DFT results

BaCa3Zn2 intermetallic (space group No. 99)
functional: PBEsol
volume: 31.3 Å³ per atom

K4H4TeSSe2 (space group Cm)
functional: optB88-vdW
volume: 25.8 Å³ per atom

HfSnS2 (space group R-3m)
functional: HSE06
volume: 23.7 Å³ per atom

cadmium zinc selenide CdZn3Se4 (space group No. 215)
functional: PBEsol
volume: 23.7 Å³ per atom

PtCuAl (space group Ama2)
functional: PBEsol
volume: 13.4 Å³ per atom

Hg3SbI3 (space group Pm)
functional: PET-OMAD-S (machine-learned potential)
volume: 39.7 Å³ per atom

barium lanthanum tantalum oxide Ba2LaTaO6 (space group No. 12)
functional: PET-OMAD-S (machine-learned potential)
volume: 16.1 Å³ per atom

CaEu5Zn4Ga2 intermetallic (space group No. 139)
functional: PET-OMat-S (machine-learned potential)
volume: 26.2 Å³ per atom

thallium copper indium chloride TlCu2InCl6 (space group No. 148), at a pressure of 4 GPa
functional: PBEsol
volume: 22.9 Å³ per atom

SiSn (space group No. 186)
functional: MS-PBEl
volume: 27.6 Å³ per atom

Ca4La4IrRu intermetallic (space group No. 139)
functional: r2SCAN+SOC
volume: 36.6 Å³ per atom

Co3Pt3Ni2 (space group Fmmm)
functional: HSEsol
volume: 12.9 Å³ per atom

Li2Hg2PSb (space group No. 160)
functional: HSE06
volume: 21.8 Å³ per atom

Fe3GaAl2 intermetallic (space group No. 123), (001) plane strained biaxially by -2.4%
functional: r²SCAN
remark: doubtful: it relaxed to a cell whose proportions differ from the given one's by over 8%
volume: 12.0 Å³ per atom

Mg2Sb2S4BrCl (space group No. 8)
functional: MACE-MPA-0 (machine-learned potential)
volume: 23.8 Å³ per atom

Ta2Ni2Sn intermetallic (space group No. 65)
functional: PET-OMat-S (machine-learned potential)
volume: 15.7 Å³ per atom

sodium yttrium bismuth oxide Na2YBiO4 (space group No. 10), at a pressure of 7.5 GPa
functional: PBEsol
volume: 13.2 Å³ per atom

Pt2AuMg3 (space group P4/mmm), at 3 GPa
functional: r²SCAN
volume: 15.7 Å³ per atom

LiNbO3-type ZnSnO3
functional: TM
volume: 11.4 Å³ per atom

Mg3VRh4 intermetallic (space group No. 123)
functional: MACE-MPA-0 (machine-learned potential)
volume: 14.6 Å³ per atom

MgTlSbCl6 (space group No. 149)
functional: LDA
remark: doubtful: it relaxed to a cell whose proportions differ from the given one's by over 8%
volume: 27.8 Å³ per atom

YInSTe (space group No. 160)
functional: optPBE-vdW
volume: 31.1 Å³ per atom

Al2CS (space group P-4m2)
functional: PET-OMAD-S+D3(BJ) (machine-learned potential)
volume: 14.8 Å³ per atom

CaGaAlSe2S2 (space group No. 4), (010) plane strained biaxially by +1.6%
functional: r²SCAN
volume: 25.1 Å³ per atom